## 4H-SiC, complex formed by F on the C site and the C vacancy, 4H polytype, charge +2, spin 1/2, on the quasi-cubic site of C and the quasi-cubic site of C, about C1 symmetry, nucleus: Si with 4 C at 1.88 to 1.89 Å, 6.26 Å from the atom with the most spin
HSE06 results
local spin population from Voronoi analysis: 0.013 electrons
Ns↑ − Ns↓ in the atom's PAW sphere: 0.002 electrons
net p-electron spin within the atom's projector augmented-wave sphere: 0.006 electrons
integrated d spin density inside the atomic PAW sphere: 0.002 electrons

## alpha-quartz SiO2 (P3_221, no. 154), Ag on the Si site, charge 0, spin 1/2, about C2 symmetry, nucleus: Si with 4 O at 1.61 to 1.65 Å, 1.65 Å from the atom with the most spin, mean of 2 alike
r2SCAN on HSE06 geometries results
remark: HSE06, which gave the structure, may spread the hole too far
local spin population from Voronoi analysis: 0.000 electrons

## diamond cubic Si (Fd-3m, no. 227), complex formed by a Zn substitutional and interstitial F, charge 0, spin 1/2, about Cs symmetry, nucleus: Si with 4 Si at 2.35 to 2.36 Å, 3.68 Å from the atom with the most spin
r2SCAN on HSE06 geometries results
local spin population from Voronoi analysis: 0.042 electrons

## monoclinic HfO2 (P2_1/c, no. 14), complex formed by N on the O site and N on the O site, charge +3, spin 1/2, on the O site with 3 Hf at a mean 2.08 Å and the O site with 3 Hf at a mean 2.08 Å, about C1 symmetry, nucleus: Hf with 6 O at 2.03 to 2.23 Å and 1 N at 2.46 Å, 2.46 Å from the atom with the most spin
DD-PBE0 on HSE06 geometries results
local spin population from Voronoi analysis: 0.020 electrons

## alpha-Al2O3, Zr on the Al site, charge 0, spin 1/2, about C1 symmetry, nucleus: Zr with 6 O at 1.99 to 2.19 Å, part of the defect and with the most spin
PBEsol on HSE06 geometries results
local spin population from Voronoi analysis: 0.662 electrons

## beta-Si3N4 (P6_3/m, no. 176), As on the N site, charge -3, spin 1/2, on the N site with 3 Si at a mean 1.74 Å, about C1 symmetry, nucleus: Si with 4 N at 1.71 to 1.75 Å, 3.44 Å from the atom with the most spin
r2SCAN on HSE06 geometries results
remark: this charge is never the stable one
local spin population from Voronoi analysis: 0.007 electrons

## HfZrO4 (Pc, no. 7), complex formed by the O vacancy and interstitial H, polar orthorhombic phase, Hf and Zr in alternate (001) planes, charge -2, spin 1/2, on the O site with 1 Hf and 2 Zr at a mean 2.11 Å, about C1 symmetry, nucleus: Zr with 1 H at 1.99 Å and 6 O at 2.12 to 2.48 Å, with the most spin
HSE06 results
local spin population from Voronoi analysis: 0.367 electrons
Ns↑ − Ns↓ in the atom's PAW sphere: 0.038 electrons
net p-electron spin within the atom's projector augmented-wave sphere: 0.004 electrons
integrated d spin density inside the atomic PAW sphere: 0.240 electrons
f-projected spin magnetization within the atom's PAW sphere: 0.001 electrons

## sinoite (Si2N2O), complex formed by P on the Si site and interstitial H, charge +1, spin 1/2, about C1 symmetry, nucleus: P with 1 O at 1.55 Å and 3 N at 1.64 Å, part of the defect, 3.09 Å from the atom with the most spin
DD-PBE0 on HSE06 geometries results
remark: this charge is never the stable one
local spin population from Voronoi analysis: 0.000 electrons

## zinc-blende GaAs (F-43m, no. 216), Ga vacancy, charge -1, spin 1, about C3v symmetry, nucleus: As with 3 Ga at 2.44 to 2.46 Å, with the most spin, mean of 3 alike
PBEsol on HSE06 geometries results
remark: probably depends on the cell's size
local spin population from Voronoi analysis: 0.255 electrons

## cubic Y2O3 (Ia-3, no. 206), F on the O site, charge 0, spin 1/2, about C1 symmetry, nucleus: F with 4 Y at 2.33 to 2.60 Å, part of the defect, 2.6 Å from the atom with the most spin
PBEsol on HSE06 geometries results
remark: this charge is never the stable one
local spin population from Voronoi analysis: 0.011 electrons

## rutile SnO2, complex formed by F on the O site and the Sn vacancy, charge -2, spin 1/2, about C1 symmetry, nucleus: Sn with 6 O at 2.02 to 2.08 Å, 2.07 Å from the atom with the most spin
DD-PBE0 on HSE06 geometries results
local spin population from Voronoi analysis: -0.006 electrons